First-principles data

Task: estimate the r²SCAN result for MoPt2-type VNi2 (uniaxial strain ∥ [100]: -2%) (remark: without LO-TO splitting).
Answer: ω_max(Γ) 285 cm-1